Compound & Symmetry & Case & Theory & Remark & Work function [eV] \\
\hline
Au4CuGa & Cmmm & (010) slab, 10.9 Å thick film & r2SCAN+D3(BJ)-ATM & - & 4.9 \\
TaFeB & P-62m & (10-10) slab, 20.5 Å thick film & vdW-DF2 & - & 4.3 \\
HfZr2C3 & I4/mmm & (001) surface, 13.9 Å film & r2SCAN+D3(BJ)+SOC & - & 3.9 \\
FePt3Ga & C2/c & (010) slab, 7.2 Å thick film & DFT-PBEsol & - & 5.3 \\
TaRu2In & P4/mmm & (110) surface, 6.7 Å film & DFT-HSE06 & - & 4.8 \\
Hf2Ni & I4/mcm & (100) slab, 9.5 Å thick film & DFT (LDA) & - & 3.5 \\
Y2PtTe & R3m & (11-20) slab, 12.4 Å thick film & r2SCAN+SOC & - & 3.4 \\
YSc2CuAl3Ge2 & Amm2 & (110) slab, 7.6 Å thick film & DFT-PBEsol & - & 3.7 \\
NbV6Mo2 & C2/m & (100) slab, 9.1 Å thick film & DFT-HSE06 & - & 3.9 \\
HfTi4MoN6 & C2/m & (100) slab, 9.1 Å thick film & r2SCAN+D3(BJ)-ATM & - & 3.4 \\
SrAgZn2In & Imm2 & (100) surface, 8.7 Å film & optPBE-vdW & - & 3.6 \\
Mn2Ga5 & - & (100) thin film, ~9 Å thick & DFT-PBEsol & - & 4.2 \\
MnPd2Ga & - & (100) thin film, ~8 Å thick ({110} of the parent tetragonal lattice), outermost Ga replaced by Al & DFT-r2SCAN & - & 4.4 \\
Ca6PdBi2 & - & (10-10) thin film, slab thickness of about 7 Å, indexed in the ordered cell, Ca atoms nearest the surface replaced with Y & DFT-HSE06 & - & 3.2 \\
La4Bi2AsN2 & C2/m & (010) slab, 6.2 Å thick film & DFT-r2SCAN & - & 2.7 \\
YPtAg & - & (010) thin film, slab thickness of about 14 Å, indexed in the ordered cell, Y atoms nearest the surface replaced with Lu & DFT-PBEsol & - & 3.0 \\
Pt3Al2 & P63/mmc & (0001) slab, 13.0 Å thick film & HSE12 & doubtful & 4.8 \\
Mg2Pd2Ga3 & - & (001) thin film, slab thickness of about 12 Å, indexed in the ordered cell, Ga atoms nearest the surface replaced with Zn & DFT-HSE06 & - & 3.9 \\
MnAuCuAl & F-43m & (110) slab, 6.5 Å thick film & DFT-PBEsol & - & 4.6 \\
ScOsGe & P-62m & (10-10) slab, 12.0 Å thick film & DFT-PBEsol & doubtful: the k-mesh, or the interpolation on it, may be too coarse & 4.1 \\
Ta4CN & C2/m & (010) slab, 4.6 Å thick film & r2SCAN+D3(BJ) & - & 3.6 \\
Ti4TaRu & C2/m & (010) surface, 8.9 Å film & DFT-HSE06 & - & 4.6 \\
V3Rh2Pt & P4/mmm & (110) surface, 3.8 Å film & DFT-PBEsol & - & 4.6 \\
Zr2AuB2 & Cmmm & (110) slab, 9.1 Å thick film & MVS & - & 3.2 \\